First-principles data

Crystal; Symmetry; Case; Theory; Remark; Formation energy [eV per atom]; measured
Pb2Si3Ge5; No. 8; -; WC; doubtful: it includes the strain energy of another functional's geometry; 0.18; -
MgZn4O5; No. 44; -; optB88-vdW; doubtful: it includes the strain energy of another functional's geometry; -1.92; -
low quartz (silica); -; -; DFT (PBE); doubtful: it includes the strain energy of another functional's geometry; -2.68; formation enthalpy -910.94 kJ/mol, or -3.1471 eV/atom (alpha, 298 K)
Mn2Al5; No. 127; -; SevenNet-0 (machine-learned potential); -; -0.25; -
Mo2Te3S; No. 8; -; r2SCAN meta-GGA; doubtful: it includes the strain energy of another functional's geometry; -0.45; -
Na3Li5Se4; P-43m; -; PBE+D3; doubtful: it includes the strain energy of another functional's geometry; -1.18; -
Mg2Zn3O5; No. 44; -; MACE-MPA-0 (machine-learned potential); -; -2.04; -
MoCrO5S; Pm; sheet, 1 layer; PBE+D3(BJ); doubtful; -1.45; -
L11 NiCu; No. 166; -; PW91; doubtful: it includes the strain energy of another functional's geometry; 0.04; -
CuPt-ordered InGaSb2; -; -; r2SCAN meta-GGA; -; -0.21; -
PbSnSe2; No. 166; -; DFT (PBE); -; -0.49; -
In4Ga3BAl2Sb10; No. 5; -; DFT (PBEsol); -; 0.01; -